Crystal & System & Functional & Remark & Arrhenius activation energy of desorption of the gaseous product (250 °C) [eV] & Log10 of the rate constant of desorption of the gaseous product in s⁻¹ (250 °C) \\
\hline
methylated amorphous SiO$_{2}$ as a model for SiOCH, with 2.8 Si–CH$_{3}$ nm⁻² and 1.4 OH nm⁻² & reaction [C8H18O3P]* + Ru(tmm)(CO)3 → [C8H18O3P]Ru(tmm)(CO)2* + CO (Ru(tmm)(CO)3 = tricarbonyl(trimethylenemethane)ruthenium) at a full inhibitor layer of octylphosphonic acid (bound by OctPO3H2 + OH* → PC8H18O3* + H2O; 0.7 per nm²), surface cell area 1.45 nm², p = 10 Pa & transition-state theory on ωB97M-V//r2SCAN+rVV10 & not checked against measurements; one patch of a glass that a learned potential made; the separated products may be too high; the slab may have a lower form; with estimated vibrations & 0.20 & 12.1 \\